Calculated properties

Q: What does r²SCAN+rVV10 give for HfGeTe4 (Cmc2_1)?
A: The rms displacement at 298 K (Te, a) is 0.102 Å, the rms displacement at 298 K (Te, b) is 0.110 Å and the rms displacement at 298 K (Te, c) is 0.103 Å.

Q: What does r2SCAN give for NiHf2 (I4/mcm)?
A: The mean phonon frequency (Hf) is 101 cm-1 and the mean phonon frequency (Ni) is 173 cm-1.

Task: estimate the r2SCAN result for SnHgBaS4 (Ama2) (remark: signs depend on the cell's orientation).
Answer: second-harmonic coefficient (d32) -11.6 pm/V, second-harmonic coefficient (d33) 8.21 pm/V and second-harmonic coefficient (d31) 5.94 pm/V

Task: estimate the r²SCAN+rVV10 result for UCs2O2Se2 (C2/m).
Answer: rms displacement at 298 K (Cs, a) 0.132 Å, rms displacement at 298 K (Cs, b) 0.142 Å, rms displacement at 298 K (Cs, c) 0.143 Å, rms displacement at 298 K (U, a) 0.103 Å, rms displacement at 298 K (U, b) 0.088 Å and rms displacement at 298 K (U, c) 0.110 Å

Q: What does r²SCAN+U give for TaScNi2O6 (R3)?
A: The vibrational free energy (50 K) is 67 meV/atom, the vibrational free energy (100 K) is 65 meV/atom, the vibrational free energy (200 K) is 58 meV/atom, the vibrational free energy (298 K) is 42 meV/atom, the vibrational free energy (600 K) is -40 meV/atom and the vibrational free energy (1000 K) is -205 meV/atom.

Task: estimate the r2SCAN result for TaNd3O7 (C222_1) (calculated at 600 K).
Answer: cubic forces at classical thermal displacements percent of harmonic 21, four phonon percent of heat carrying phonons scattering 21 and tunnelling percent of conductivity 40

Task: estimate the r2SCAN result for SrHfO3 (R-3).
Answer: rms displacement at 298 K (Sr, c) 0.083 Å, rms displacement at 298 K (Sr, perpendicular to c) 0.090 Å, rms displacement at 298 K (Hf, c) 0.071 Å, rms displacement at 298 K (Hf, perpendicular to c) 0.062 Å, rms displacement at 298 K (O, c) 0.087 Å and rms displacement at 298 K (O, perpendicular to c) 0.089 Å

Task: estimate the r2SCAN result for PdSbSe (P213).
Answer: plasma energy 2.9 eV, root mean square Fermi speed 0.36 ×10⁶ m/s, states of both spins at Fermi level 0.54 per eV per atom, electron phonon coupling lambda 0.43, transport electron phonon coupling 0.42 and phonon energy below which half of the transport coupling lies 15 meV

Task: estimate the r²SCAN with spin–orbit coupling result for Ag2HgGeTe2Se2 (Fmm2) (remark: The undoped crystal's own electrons and holes change the coefficient by 10 μV/K or more up to 10¹⁹ per cm³ at 300 K, up to 10²⁰ at 600 K and up to 10²⁰ at 900 K, and the second set's often at heavier doping and lower temperature too. Those values, of which some even have their sign reversed, hang on the overlap, and on giving electrons and holes the same relaxation time. r2SCAN can close a real gap. HSE06 gives these bands a gap of 0.20 eV).
Answer: undoped Seebeck coefficient (c, 300 K) -80 μV/K, undoped Seebeck coefficient (c, 600 K) -86 μV/K and undoped Seebeck coefficient (c, 900 K) -94 μV/K

Q: What does r²SCAN with spin–orbit coupling give for SrBa2Te3 (P-3m1)?
A: The undoped Seebeck coefficient with scattering by density of states (900 K) is -330 μV/K.

Q: What does r²SCAN+rVV10 give for AgAuGa2Te4 (I-4)?
A: The rms displacement along one axis at 0 K (Ag) is 0.053 Å, the rms displacement along one axis at 0 K (Au) is 0.050 Å, the rms displacement along one axis at 0 K (Ga) is 0.047 Å and the rms displacement along one axis at 0 K (Te) is 0.041 Å.

Task: estimate the r2SCAN result for ZnMgS2 (Cm).
Answer: largest longitudinal e 0.40 C/m², largest longitudinal d 5.9 pC/N, largest shear d 9.7 pC/N, size of hydrostatic d 0.2 pC/N, largest longitudinal g 81.1 mV m/N and largest thickness coupling k2 2.0 %